Simulation summary

| formula | symmetry | system | functional | result |
|---|---|---|---|---|
| Pd2Ga | I4/mcm | - | PET-MAD-S 1.6 (machine-learned potential) | polycrystalline shear modulus in the Voigt-Reuss-Hill approximation 34.75 GPa; Hill-averaged Young's modulus 96.13 GPa; C11 189.6 GPa; C12 155.7 GPa; C13 98.75 GPa; C33 170.7 GPa |
| As3GaIn3Sb | Amm2 | on the lattice of In3GaP3Sb | DFT-r2SCAN | polycrystalline shear modulus in the Voigt-Reuss-Hill approximation 30.11 GPa; Hill-averaged Young's modulus 80.20 GPa; Poisson's ratio from the Hill-averaged bulk and shear moduli 0.332; longitudinal acoustic velocity (polycrystalline average) 4.475 km s⁻¹; polycrystalline shear wave velocity 2.246 km s⁻¹ |
| Ca3N3Ni | Cmcm | - | SevenNet-l3i5 (machine-learned potential) | polycrystalline shear modulus in the Voigt-Reuss-Hill approximation 31.25 GPa; Hill-averaged Young's modulus 81.61 GPa; Poisson's ratio from the Hill-averaged bulk and shear moduli 0.306; longitudinal acoustic velocity (polycrystalline average) 5.726 km s⁻¹; polycrystalline shear wave velocity 3.029 km s⁻¹; elastic-constant Debye temperature T_D 405.3 K |
| CdF6MgNa2 | R3 | - | SevenNet-0 (machine-learned potential) | polycrystalline shear modulus in the Voigt-Reuss-Hill approximation 24.07 GPa; Hill-averaged Young's modulus 62.89 GPa; C11 94.27 GPa; C12 44.13 GPa; C13 36.46 GPa; C33 71.61 GPa |
| Ga4GeSb2Se | I-42m | - | vdW-DF2 | polycrystalline shear modulus in the Voigt-Reuss-Hill approximation 21.79 GPa; Hill-averaged Young's modulus 53.72 GPa; C11 54.36 GPa; C12 23.31 GPa; C13 22.70 GPa; C33 55.34 GPa |
| Al4Ga3NP6 | R3m | - | PET-MAD-S 1.6 (machine-learned potential) | polycrystalline shear modulus in the Voigt-Reuss-Hill approximation 48.07 GPa; Hill-averaged Young's modulus 121.8 GPa; C11 152.9 GPa; C12 60.01 GPa; C13 42.76 GPa; C33 186.3 GPa |
| La2ZnPtO6 | P21/c | - | DFT-PBEsol | polycrystalline shear modulus in the Voigt-Reuss-Hill approximation 49.32 GPa; Hill-averaged Young's modulus 134.6 GPa; Poisson's ratio from the Hill-averaged bulk and shear moduli 0.365; longitudinal acoustic velocity (polycrystalline average) 5.236 km s⁻¹; polycrystalline shear wave velocity 2.416 km s⁻¹ |
| SnTeS4 | P2/m | - | rev-vdW-DF2 | polycrystalline shear modulus in the Voigt-Reuss-Hill approximation 18.63 GPa; Hill-averaged Young's modulus 46.84 GPa; Poisson's ratio from the Hill-averaged bulk and shear moduli 0.257 |
| Ga3Al3As4Sb2 | P3m1 | - | PET-OMAD-S (machine-learned potential) | polycrystalline shear modulus in the Voigt-Reuss-Hill approximation 32.95 GPa; Hill-averaged Young's modulus 83.16 GPa; C11 105.3 GPa; C12 34.87 GPa; C13 31.15 GPa; C33 119.1 GPa |
| Ga6SSe5 | P3m1 | - | PET-OMAD-S+D3(BJ) (machine-learned potential) | polycrystalline shear modulus in the Voigt-Reuss-Hill approximation 23.67 GPa; Hill-averaged Young's modulus 59.17 GPa; C11 101.2 GPa; C12 30.14 GPa; C13 15.09 GPa; C33 53.84 GPa |
| Ga2MnS2Se2 | P1 | - | DFT-HSE06 | polycrystalline shear modulus in the Voigt-Reuss-Hill approximation 21.87 GPa; Hill-averaged Young's modulus 55.31 GPa; largest atomic spin magnetic moment 4.489 Bohr magnetons; Poisson's ratio from the Hill-averaged bulk and shear moduli 0.264; longitudinal acoustic velocity (polycrystalline average) 4.068 km s⁻¹; polycrystalline shear wave velocity 2.303 km s⁻¹ |
| CoFe2Ti3 | Cm | - | MACE-MPA-0 (machine-learned potential) | polycrystalline shear modulus in the Voigt-Reuss-Hill approximation 57.67 GPa; Hill-averaged Young's modulus 153.7 GPa; Poisson's ratio from the Hill-averaged bulk and shear moduli 0.333; longitudinal acoustic velocity (polycrystalline average) 5.986 km s⁻¹; polycrystalline shear wave velocity 2.997 km s⁻¹; elastic-constant Debye temperature T_D 419.9 K |